Computed values

SnCuO2 [P4mm], 2D slab, 4 layers / rVV10 (remark: doubtful) / density of states within about 0.2 eV of the Fermi level 0.327 states/eV per atom